DFT results

Crystal	System	Theory	Remark	Substrate work function before coating [eV]
clean Al(111)	ordered monolayer of the alkyne C10H18 (R-C≡CH → RCC* + ½ H2, R = octyl), 4.84 molecules/nm², 1 per cell	optB88-vdW on rev-vdW-DF2 geometries	not checked against measurements; noisy by about 0.05 eV	4.26